According to r²SCAN+U, orthorhombic calcium vanadium oxide CaV₂O₄ in Fddd has a magnetic moment of 0.00 μ_B/atom.